DFT results

Task: estimate the DFT-r2SCAN result for monoclinic Ca2YC6 (C2/m).
Answer: shear modulus 35 GPa and Young's modulus 91 GPa

Task: estimate the DFT-r2SCAN result for trigonal CoPt2 (P-3m1).
Answer: shear modulus 92 GPa and Young's modulus 244 GPa

Q: What does DFT-r2SCAN give for monoclinic Li2MgCrRe2B6P12 (Cm)?
A: The shear modulus is 88 GPa and the Young's modulus is 213 GPa.

Task: estimate the DFT-r2SCAN result for orthorhombic Sr2Rh3Ir2B4 (Fmmm).
Answer: shear modulus 94 GPa and Young's modulus 238 GPa

Q: What does DFT-PBEsol give for cubic V2CrFe (Fm-3m)?
A: The shear modulus is 115 GPa and the Young's modulus is 299 GPa.

Task: estimate the DFT-r2SCAN result for LiBaIrF6 (F-43m).
Answer: shear modulus 24 GPa and Young's modulus 63 GPa

Task: estimate the r2SCAN+U result for MnTi2O5 (Cmcm).
Answer: shear modulus 66 GPa and Young's modulus 176 GPa

Task: estimate the DFT-r2SCAN result for monoclinic La2AgAuO6 (C2/m).
Answer: shear modulus 37 GPa and Young's modulus 101 GPa

Task: estimate the r2SCAN+rVV10 result for monoclinic As2Se2S (P21).
Answer: shear modulus 9 GPa and Young's modulus 22 GPa

Q: What does DFT-r2SCAN give for triclinic Sr2Sn2V4WMoO22 (P1)?
A: The shear modulus is 28 GPa and the Young's modulus is 74 GPa.

Q: What does r2SCAN+U give for CuBe2CrO4 (P-3m1)?
A: The shear modulus is 95 GPa and the Young's modulus is 244 GPa.

Q: What does DFT-r2SCAN give for orthorhombic MgZnNbO2F3 (Pmn21)?
A: The shear modulus is 68 GPa and the Young's modulus is 173 GPa.

Task: estimate the DFT-PBEsol result for rhombohedral TiTa7 (R-3m).
Answer: shear modulus 59 GPa and Young's modulus 161 GPa

Task: estimate the DFT-r2SCAN result for cubic Zr3Ni2AlN (Fd-3m).
Answer: shear modulus 96 GPa and Young's modulus 242 GPa

Q: What does DFT-r2SCAN give for monoclinic TlBi (P21/m)?
A: The shear modulus is 9 GPa and the Young's modulus is 24 GPa.

Q: What does DFT-r2SCAN give for trigonal LiRu8N (P3m1)?
A: The shear modulus is 116 GPa and the Young's modulus is 299 GPa.

Q: What does r2SCAN+rVV10 give for trigonal AgIr2Te4 (P-3m1)?
A: The shear modulus is 32 GPa and the Young's modulus is 84 GPa.

Q: What does DFT-r2SCAN give for Mg2Cu (Fddd)?
A: The shear modulus is 34 GPa and the Young's modulus is 86 GPa.

Task: estimate the DFT-r2SCAN result for orthorhombic Sr18NiTi6Si2O36 (Fmmm).
Answer: shear modulus 80 GPa and Young's modulus 201 GPa

Task: estimate the r2SCAN+U result for orthorhombic GaVO4 (Cmcm).
Answer: shear modulus 63 GPa and Young's modulus 160 GPa

Task: estimate the DFT-r2SCAN result for triclinic Be2AlVO6 (P-1).
Answer: shear modulus 115 GPa and Young's modulus 286 GPa

Q: What does DFT-r2SCAN give for Mg2ZnO3 (Immm)?
A: The shear modulus is 111 GPa and the Young's modulus is 274 GPa.

Task: estimate the DFT-r2SCAN result for tetragonal Ag4MoO4 (I-4).
Answer: shear modulus 17 GPa and Young's modulus 46 GPa

Q: What does DFT-PBEsol give for hexagonal ScW2C3 (P-6m2)?
A: The shear modulus is 207 GPa and the Young's modulus is 508 GPa.